{"compound": "AlPt4Sr2Zn3", "space_group": "P-4m2", "method": "DFT-r2SCAN", "shear modulus [GPa]": 29.5, "Young's modulus [GPa]": 80.6, "Poisson ratio": 0.37, "density [g/cm³]": 10.1, "hydrostatic bulk modulus [GPa]": 100, "universal anisotropy index": 0.42}
{"compound": "ordered Ba0.75Sr0.25Pd2", "space_group": "R3m", "method": "DFT-r2SCAN", "shear modulus [GPa]": 28.5, "Young's modulus [GPa]": 76.7, "Poisson ratio": 0.35, "density [g/cm³]": 8.84, "hydrostatic bulk modulus [GPa]": 83.2, "universal anisotropy index": 0.44}
{"compound": "PdPt3Sc2Si4", "space_group": "P-4m2", "method": "DFT-r2SCAN", "shear modulus [GPa]": 32.9, "Young's modulus [GPa]": 92.6, "Poisson ratio": 0.41, "density [g/cm³]": 9.14, "hydrostatic bulk modulus [GPa]": 159, "universal anisotropy index": 1.6}
{"compound": "Ba3SiO5 (tribarium silicate)", "space_group": "P-43m", "method": "DFT-r2SCAN", "shear modulus [GPa]": 31.2, "Young's modulus [GPa]": 83.0, "Poisson ratio": 0.33, "density [g/cm³]": 5.22, "hydrostatic bulk modulus [GPa]": 81.3, "universal anisotropy index": 0.24}